Simulation summary

Calculations on iridium in an interstitial position (Irᵢ) in β-Si₃N₄ (space group P6₃/m) (net spin 2 μB at charge +1 and 1 μB at charge 0) with HISS yield a mass-weighted structural difference ΔQ = (Σ mi ΔR_i²)^½ between charge states +1 and 0 of 8.13 amu^½ Å and a maximum atomic displacement between charge states +1 and 0 of 0.56 angstrom.

With r2SCAN-D4/SMD//B3LYP-D4, we obtain for HF₂⁻-mediated Si–O bond scission in the SiO₂ model cluster Si(OSiH₃)₂(OH)-OSiH₃ in water (3 further explicit waters, etchant at 1 mol/L, associative path) (remark: this method missed its lab check) a ΔG‡(25 °C, largest rise from reactants or any earlier minimum) of 40.4 kJ/mol and a log10 k (Eyring, per bond, k in s⁻¹, 25 °C, 1 M etchant) of 5.7.

With r2SCAN meta-GGA, we obtain for a Zn atom (bonded to 4 O; 2.75 Å from the defect) at an O vacancy holding one H (charge -1; as H on metal; the missing O was bonded to 1 Ga and 2 Zn; nearest metals Ga at 1.8 Å, Zn at 2.3 Å, Zn at 2.7 Å, In at 3.1 Å and Ga at 3.8 Å) in amorphous InGaZnO4 of low density (4.75 g/cm³) (remark: such values missed their lab check; a learned potential made the glass; metals trap two of the electrons, and in HSE06 such forms are almost never as stable as charge +1) a ⁶⁷Zn NMR quadrupolar coupling parameter C_Q of 26.1 MHz and an asymmetry ηQ of the quadrupole coupling tensor of 0.63.

Calculations on the aqueous scission of the titanium–oxygen bond in Ti(OH)₃-OTi(OH)₃ (a molecular model for TiO₂) by HF in the presence of H₃O⁺ (3 further explicit waters, etchant at 1 mol/L, its parts already together, a path on which the metal first binds the new group) with ωB97M-V/C-PCM//B3LYP-D4 (remark: this method missed its lab check; the metal has fewer neighbors than in many solids, so may react far more easily than its film; the metal may hold too few waters; ωB97M-V's barriers on metals are below measured ones; forms with a further bridge, which can be much lower, were left out) yield a ΔG‡(25 °C, largest rise from reactants or any earlier minimum) of 56.9 kJ/mol and a log₁₀(k_TST/s⁻¹) per bond (25 °C, [preassociated etchant] = 1 M) of 2.8.

With HSE06 on r2SCAN geometries, we obtain for SiO₂ (space group P3₁21) (α-quartz structure, in shear on (0001) along [-12-10], other stresses relaxed) (remark: the same calculation in r2SCAN missed its lab check; the functionals may not fail in the same way; the indices depend on the axes' setting, which may be turned 180° about c from the usual one; in r2SCAN an instability sets in before the peak) an estimated ideal shear strength (ISS) at the peak strain from r2SCAN of 7.11 GPa.

With PBEsol + Landauer transport, we obtain for the bcc W(110)/N-terminated NaCl-type TiN(111) (11 atomic layers)/bcc W(110) stack (listed from the bottom up, matched at 10:9:10 surface cells, strained by up to 1.3%, close-packed rows parallel) (remark: the same calculation in r2SCAN missed its lab check on sharp joins of pure metals; an idealized interface) a resistance–area product (RA) of 2.21 fΩ m², a mean electron reflectivity of 66.4 % and an areal Landauer conductance of 0.3009 ×10¹⁵ S/m².

Calculations on interstitial O in TiAlN2 (space group I41/amd) (O takes a site of N and pushes that atom out, under 1 bar each of H2O and H2, if no compound forms) with PBEsol on rescaled r2SCAN geometries (remark: not checked against measurements) yield a log₁₀ solubility of O (O/host atomic ratio) at 100 °C of -42.7, a log₁₀ solubility of O (O/host atomic ratio) at 400 °C of -24.6 and a log₁₀ solubility of O (O/host atomic ratio) at 800 °C of -16.1.

With rev-vdW-DF2, we obtain for cyclo[C(CHCH₂)CHCHCHCH]* on Rh(111) a total net Bader charge summed over the adsorbate atoms of -0.20 e, an adsorbate-induced work function change, one adsorbate per 1.01 nm² of -1.10 eV and a highest adsorbate normal-mode frequency (harmonic approximation) of 3099 cm-1.

Calculations on the band of the bend of OH bonded to two Hf (the 3rd highest in wavenumber of 4 such; one mode per cell) at the reacting site after the step O-H* + SiMe3(NMe2) → O-SiMe3* + HNMe2 on hydroxyl-terminated monoclinic HfO₂(1̄11) with 2.3 terminal and 2.3 bridged OH per nm² (1.3 nm² cell) with rev-vdW-DF2 (remark: such values missed their lab check in r2SCAN+rVV10; the product may have lower forms) yield a harm. freq. of 795 cm-1.

With r2SCAN meta-GGA, we obtain for an In atom (bonded to 6 O at 2.02 to 2.62 Å) in amorphous indium gallium oxide with an atomic In:Ga ratio of 2:1 (defect-free, quenched sample 2) (remark: such values missed their lab check, which had only other elements; a learned potential made the glass) an indium-115 quadrupolar coupling C_Q of 257 MHz and an asymmetry ηQ of the quadrupole coupling tensor of 0.32.

Calculations on dissociative electron attachment to gas-phase ZnBrI yielding ZnI⁻ + Br with ωB97M-V//ωB97X-D3(BJ) (remark: not checked against measurements) yield a thermochemical threshold Eth(0 K) of 1.40 eV.

With r2SCAN meta-GGA, we obtain for a Ga atom (bonded to 4 O; 2.64 Å from the defect) at an O vacancy (charge +2; the missing O was bonded to 1 In and 3 Ga; nearest metals Ga at 2.2 Å, In at 2.3 Å, Ga at 2.5 Å, Ga at 2.6 Å and Ga at 3.0 Å) in a-In–Ga–Zn–O with cation ratio In:Ga:Zn = 1:3:2 (remark: not checked against measurements; a learned potential made the glass; without the cell's charged background, about 0.2 eV higher per unit of positive charge; with the core hole its sign may differ) a Ga 1s BE shift (initial state only) vs. mean Ga BE of the defect-free film of 0.23 eV and a ΔEB(Ga 1s, initial state) with respect to the same site in the defect-free cell of 0.29 eV.

With r2SCAN meta-GGA, we obtain for a native aluminum interstitial (Alᵢ) in PtAl (space group P2₁3) (in an open site, not as a dumbbell, lowest such form found) a relaxation volume V_rel calculated with a supercell of 128 lattice sites of 21.8 Å³.

Calculations on a cubic-derived (Fm-3m) ZrO₂ (100) film with 8 layers of metal ions and vacuum on both sides (bare, held to its symmetry) with one-shot HSE06 on r2SCAN+rVV10 orbitals and geometries (remark: this method missed its lab check; keeps its phase only while its symmetry is held; the k-mesh can miss a band edge) yield an E_vac − E_VBM(bulk) averaged over both surfaces of 8.61 eV.

With DFT (PBEsol), we obtain for polar orthorhombic (Pca21) Hf0.5Zr0.5O2 with Y on 12.5% of the cation sites and Ta on 12.5% of the cation sites (stress-free, one quasi-random Hf12Zr12Y4Ta4O64 cell) (remark: not checked against measurements) a bulk modulus K (VRH) of 201 GPa and a GH of 102 GPa.

Calculations on a vacuum-separated Hf₀.₅Zr₀.₅O₂ (001) slab containing 4 cation planes and constructed from the tetragonal structure (space group P42/nmc) (indexed on a 3.6 × 3.6 × 5.2 Å cell, Hf and Zr in alternate planes, with 2 H2O taken up on each face per 26 Å² cell) with HSE06 on r2SCAN+rVV10 geometries (remark: not checked against measurements; it may have no barrier to the lower form; only metastable) yield an E − E_ref (ref.: bulk monoclinic P21/c with isolated H₂O at 0 K) of 171.8 meV per cation.

Calculations on the gas-phase dipolar dissociation e⁻ + IF → I⁺ + F⁻ + e⁻ with B2GP-PLYP-D3(BJ)//ωB97X-D3(BJ) (remark: not checked against measurements) yield a thermochemical threshold Eth(0 K) of 9.51 eV.

With rev-vdW-DF2, we obtain for Zr(C₅H₅)₂Cl₂ as a crystalline solid (molecular crystal, space group P-1, 4 formula units per primitive cell) (remark: this method missed its lab check on differences between like compounds; probably too high, as the crystal has no thermal expansion or disorder) a sublimation entropy ΔS_sub at 298 K and 1 bar of 205 J/(mol K).

With transition-state theory on HSE06-D3(BJ)//r2SCAN+rVV10, we obtain for the reaction AsH3 → AsH2* + H* (opening one of the surface's Si-Si bonds) on H-passivated Si(110) with a single H bonded to every outermost Si atom (1.25 nm² cell, gas at 10 Pa) (remark: r2SCAN+rVV10 missed its lab check on sticking probabilities; with estimated vibrations) a log10 of the rate constant from the adsorbed state in s⁻¹ at 250 °C of -7.8.

With HSE06-D3(BJ)//r2SCAN+rVV10, we obtain for the reaction Al(OCH3)3* + 3 H* (on O) → Al vacancy holding 3 H + Al(OCH3)3(g) at a top Al atom (originally bonded to 3 O) on bare (0001) face of alpha-phase Al₂O₃ (1.37 nm² cell) (remark: not checked against measurements) an etch product desorption energy of 6.34 eV.

With CCSD(T)//PBE0-D3(BJ), we obtain for the gas-phase reaction CrO3 → CrO2 + O (remark: not checked against measurements; a large T1 diagnostic) a bond dissociation energy at 298 K (as an enthalpy) of 439.2 kJ/mol.

With r2SCAN meta-GGA, we obtain for Si vacancy at the pure-edge threading dislocation with b = a in SiC (space group P6₃mc) (4H polytype, Burgers vector 1/3⟨11-20⟩, line along [0001], glide plane (1-100), lowest core structure found, one defect per 10.1 Å of line) (remark: this method missed its lab check in Si; may not be converged with the cell's size; a better reconstructed core would probably bind less; a neighbour fills the vacancy at the core or in the bulk) a defect–dislocation interaction energy at EF = Eg/2 above the VBM, attraction counted as positive, charge 0 at the core and +1 in bulk of 6.08 eV, a defect–dislocation binding energy for q = +1, positive for attraction of 5.61 eV and a defect–dislocation binding energy for q = 0, positive for attraction of 6.54 eV.

Calculations on a Zn atom (bonded to 3 O; to 4 O without the defect; 1.84 Å from the defect) at an O vacancy (charge 0; the missing O was bonded to 3 In and 1 Zn; nearest metals In at 1.5 Å, Zn at 1.8 Å, In at 2.3 Å, In at 2.9 Å and Zn at 3.3 Å) in a-In–Ga–Zn–O with cation ratio In:Ga:Zn = 5:1:6 with LAK on r2SCAN geometries (remark: such values missed their lab check; a learned potential made the glass) yield a ⁶⁷Zn NMR quadrupolar coupling parameter C_Q of -19.8 MHz.

Calculations on a near-interface Si dangling bond with three O neighbours in SiO₂/Si(001) (model 3) (3.6 Å into the amorphous SiO2 from interface 2) with HSE06 hybrid DFT (remark: one site in one model; this method missed its lab check) yield an A_iso(29Si) of the atom with the highest spin population, q = 0 of -1170.3 MHz.

With r2SCAN+rVV10//rev-vdW-DF2, we obtain for CHCCCCH/Mo(110) (remark: the same calculation in rev-vdW-DF2 missed its lab check) a formation energy referenced to gas-phase CH₄ and H₂ of 4.94 eV.

Calculations on a Zn atom (bonded to 4 O; 3.63 Å from the defect) at an O vacancy holding two H (charge +2; as one H on metal and a hydroxyl; the missing O was bonded to 1 In and 3 Zn; nearest metals Zn at 2.0 Å, Zn at 2.0 Å, In at 2.1 Å, Zn at 2.4 Å and Zn at 3.6 Å) in a-In–Ga–Zn–O with cation ratio In:Ga:Zn = 1:1:2 with LAK on r2SCAN geometries (remark: such values missed their lab check; a learned potential made the glass) yield a ⁶⁷Zn NMR quadrupolar coupling parameter C_Q of -36.8 MHz.

Calculations on the reaction Al(C₂H₅)₂* + ScI₃* → Al(C₂H₅)₂I* + ScI₂* on the Al/Sc-terminated Al₃Sc(111) surface with harmonic transition-state theory on r2SCAN+rVV10//rev-vdW-DF2 (remark: the same calculation in rev-vdW-DF2 missed its lab check on barriers; an adsorbate has partly split; a lower path, on which other bonds change too, may exist) yield a log10 of the reverse rate coefficient in s⁻¹ per surface site at 300 °C, for unit coverages of the reacting species of 7.4.

Calculations on gaseous As(SiH3) (name: (silyl)arsenic) with ωB97X-D3(BJ) yield an As–Si interatomic distance of 2.339 angstrom.

With RPBE//rev-vdW-DF2, we obtain for the surface reaction CH₃C(CH)CHC(CH₃)CH₂O(ads) + O(ads) → CH₃C(C)CHC(CH₃)CH₂O(ads) + OH(ads) on Ru(0001) (remark: not checked against measurements) a reaction energy with each species adsorbed separately of 0.29 eV.

With DFT (PBEsol), we obtain for γ-TiCu (space group P4/nmm) (remark: not checked against measurements) a squared Drude plasma frequency (ħω_p)² along a of 21.6 eV² and a cc component of the squared intraband plasma frequency, (ħω_p,cc)² of 15.9 eV².

Calculations on a Mo atom (in Cl2MoO; bonded to O and 2 Cl, and to 2 W of the surface) of the adsorbed product of the step MoO2Cl2 → MoOCl2* + O* on bare W(110) (coverage 0.88 per nm²) with r2SCAN ΔSCF on r2SCAN+rVV10 geometries (remark: not checked against measurements; the product may have lower forms; less sure for a transition metal in a compound) yield an EB(Mo 3d5/2) + Φ(adsorbate-free surface) − EB(Mo 3d5/2, Mo bonded to 2 O and 2 Cl in MoO₂Cl₂ gas) of -6.70 eV, a ΔEB(Mo 3d5/2), initial-state part (vs. Mo bound to 2 O and 2 Cl in gas-phase MoO₂Cl₂, adsorbate-free surface WF added) of -2.56 eV and a final-state (screening) part of the Mo 3d5/2 shift (relative to Mo bonded to 2 O and 2 Cl in gaseous MoO2Cl2, after adding the adsorbate-free surface's work function) of -4.14 eV.

Calculations on chlorine substituting for oxygen in amorphous indium gallium zinc oxide (In:Ga:Zn = 3:2:1) (at an O site originally bonded to Ga at 1.88 Å, Ga at 1.89 Å, In at 2.25 Å, In at 2.29 Å) with r2SCAN meta-GGA (remark: a learned potential made the glass; not checked against measurements; one site in one model) yield an E_CBM - E(+/-) of -0.41 eV.